formula, symmetry, case, functional, remark, result
CdZnW4O10, Amm2, -, rSCAN, doubtful: it includes the strain energy of another functional's geometry, formation energy -1.69 eV/atom
WS2, -, "sheet, +0.75% uniaxial strain in its plane, at right angles to a shortest lattice vector", PBE, doubtful, workfunction 5.61 eV